When an adsorbed Au monomer at a type-B step (triangular microfacet) on Pd(111) is calculated with transition-state theory on r²SCAN+rVV10 with PBEsol's prefactor (remark: this method missed its lab check on barriers; the slab's magnetism may be an artefact), the k_terrace per path for hopping (T = 25 °C) is 1.2e+10 s⁻¹ and the k_terrace per path for hopping (T = 100 °C) is 3.1e+10 s⁻¹. We ran transition-state theory on r²SCAN+rVV10 on an adsorbed Cr monomer at a type-B step (triangular microfacet) on Au(111) (remark: this method missed its lab check on barriers; only a scale, as the barrier is under 3 kT) and found that its k_terrace per path for hopping (T = 25 °C) is 3.3e+11 s⁻¹, its k_terrace per path for hopping (T = 100 °C) is 4.8e+11 s⁻¹, its k_terrace per path for hopping (T = 250 °C) is 7.3e+11 s⁻¹ and its k_terrace per path for hopping (T = 400 °C) is 9.3e+11 s⁻¹.